DFT results

crystal, case, theory, result
second transition state in the aqueous cleavage of the Si-N bond of Si(NH2)3-NHSi(OH)3 (a cluster model of silicon nitride) by HF with H3O⁺, "3 further explicit waters, etchant at 1 mol/L, its parts already together, associative path; at this point: Si-O forms", B3LYP-D4/C-PCM, Si-N distance (bond to the leaving group) 1.768 Å; magnitude of the imaginary frequency 96 cm-1; Si-O distance (forming bond) 2.551 Å; angle between the forming bond and the bond to the leaving group 76 degrees
the third transition state in the aqueous cleavage of the Si-N bond of Si(NH2)2-NH in the ring Si(NH2)2NH(SiH2NH)2 (a cluster model of silicon nitride) by HF with H3O⁺, "3 further explicit waters, etchant at 1 mol/L, its parts already together, associative path; at this point: 2 H transfers", B3LYP-D4/C-PCM, Si-N distance (bond to the leaving group) 1.797 Å; magnitude of the imaginary frequency 607 cm-1
second transition state in the aqueous cleavage of the Si-N bond of Si(NH2)2(OH)-NHSiH3 (a cluster model of silicon nitride) by NH2OH (by its O), "3 further explicit waters, etchant at 1 mol/L, associative path; at this point: H transfer", B3LYP-D4/C-PCM, Si-N distance (bond to the leaving group) 1.738 Å; magnitude of the imaginary frequency 873 cm-1
second intermediate in the H3PO4-assisted hydrolysis of the Si–N bond of Si(NH2)3-NHSiH3 (silicon nitride cluster model) in aqueous solution, "3 further explicit waters, etchant at 1 mol/L, associative path; at this point: adduct", B3LYP-D4/C-PCM, Si-N distance (bond to the leaving group) 1.716 Å; Si-O distance (new bond) 1.897 Å; angle between the new bond and the bond to the leaving group 88 degrees
"second intermediate in the aqueous cleavage of the Si-N bond of Si(NH2)-NH at a corner of the cage Si4(NH)6, whose other corners bear H (a cluster model of silicon nitride) by F⁻", "3 further explicit waters, etchant at 1 mol/L, associative path; at this point: adduct", B3LYP-D4/C-PCM, Si-N distance (bond to the leaving group) 1.775 Å; Si-F distance (new bond) 1.728 Å; angle between the new bond and the bond to the leaving group 93 degrees
first intermediate in the aqueous cleavage of the Si-N bond of Si(OSiH3)3-NHSiH3 (a cluster model of silicon oxynitride) by F⁻, "3 further explicit waters, etchant at 1 mol/L, associative path; at this point: adduct", B3LYP-D4/C-PCM, Si-N distance (bond to the leaving group) 1.753 Å
gas-phase reaction Si(CH3)3(NHSi(CH3)3) + Si(OH)2(OSiH3)2 → Si(CH3)3(OSi(OH)(OSiH3)2) + Si(CH3)3(NH2), second reactant: a molecular model of a geminal silanol; surface modeled: silica, ωB97X-D3(BJ), Si-N distance (reacting bond in the first reactant) 1.73 Å; Si-N Mayer bond order (reacting bond in the first reactant) 1.08; Hirshfeld charge on the Si at the reaction site in the first reactant 0.42 e; H-O distance (reacting bond in the second reactant) 0.96 Å; H-O Mayer bond order (reacting bond in the second reactant) 0.93
intermediate in the aqueous cleavage of the Si-N bond of Si(OH)3-NH2 (a cluster model of silicon nitride) by HF with acetic acid, "3 further explicit waters, etchant at 1 mol/L, its parts already together, associative path; at this point: adduct", B3LYP-D4/C-PCM, Si-N distance (bond to the leaving group) 1.940 Å; Si-F distance (new bond) 1.709 Å; angle between the new bond and the bond to the leaving group 178 degrees
second intermediate in the aqueous cleavage of the Si-N bond of Si(NH2)3-NH2 (a cluster model of silicon nitride) by HF with H3PO4, "3 further explicit waters, etchant at 1 mol/L, its parts already together, associative path; at this point: adduct", B3LYP-D4/C-PCM, Si-N distance (bond to the leaving group) 1.954 Å; Si-F distance (new bond) 1.682 Å; angle between the new bond and the bond to the leaving group 175 degrees
the transition state of the gas-phase reaction Si(CH3)3(NHSi(CH3)3) + cyclo[OSiH2OSiH2] → Si(CH3)3(NHSiH2OSiH2OSi(CH3)3), singlet path; second reactant: a molecular model of a siloxane ring of two Si; surface modeled: silica, ωB97X-D3(BJ), Si-N distance (breaking bond) 1.91 Å; Si-N Mayer bond order (breaking bond) 0.70; Si-O distance (breaking bond) 2.11 Å; Si-O Mayer bond order (breaking bond) 0.41; Si-O distance (forming bond) 2.05 Å; Si-O Mayer bond order (forming bond) 0.46
fourth transition state in the aqueous cleavage of the Si-N bond of Si(NH2)3-NH2 (a cluster model of silicon nitride) by H3PO4, "3 further explicit waters, etchant at 1 mol/L, associative path; at this point: Si-N breaks", B3LYP-D4/C-PCM, Si-N distance (bond to the leaving group) 2.925 Å; magnitude of the imaginary frequency 122 cm-1
sixth intermediate in the aqueous cleavage of the Si-N bond of Si(NH2)3-NHSi(NH2)3 (a cluster model of silicon nitride) by HF with H3O⁺, "3 further explicit waters, etchant at 1 mol/L, its parts already together, associative path; at this point: adduct", B3LYP-D4/C-PCM, Si-N distance (bond to the leaving group) 1.936 Å
fifth transition state in the aqueous cleavage of the Si-N bond of Si(NH2)3-NHSiH3 (a cluster model of silicon nitride) by two HF, "3 further explicit waters, etchant at 1 mol/L, its parts already together, associative path; at this point: H transfer", B3LYP-D4/C-PCM, Si-N distance (bond to the leaving group) 1.955 Å; magnitude of the imaginary frequency 1035 cm-1
the gas-phase protolysis SiHCl3 + HN(CH3)2 → SiHCl2N(CH3)2 + HCl, -, ωB97X-D3(BJ), Si-N distance (new bond in the first product) 1.69 Å; Si-N Mayer bond order (new bond in the first product) 1.24; Hirshfeld charge on the Si in the first product 0.37 e; H-Cl distance (new bond in the second product) 1.28 Å; H-Cl Mayer bond order (new bond in the second product) 0.99
first transition state in the aqueous cleavage of the Si-N bond of Si(OSiH3)3-NHSiH3 (a cluster model of silicon oxynitride) by HF, "3 further explicit waters, etchant at 1 mol/L, associative path; at this point: Si-F forms and H transfer", B3LYP-D4/C-PCM, Si-N distance (bond to the leaving group) 1.725 Å; magnitude of the imaginary frequency 168 cm-1; Si-F distance (forming bond) 2.148 Å; angle between the forming bond and the bond to the leaving group 82 degrees
fifth transition state in the aqueous cleavage of the Si-N bond of SiF3-N(SiH3)2 (a cluster model of silicon nitride) by water (helped by HF), "3 further explicit waters, etchant at 1 mol/L, associative path; at this point: Si-F breaks and 2 H transfers", B3LYP-D4/C-PCM, Si-N distance (bond to the leaving group) 1.962 Å; magnitude of the imaginary frequency 60 cm-1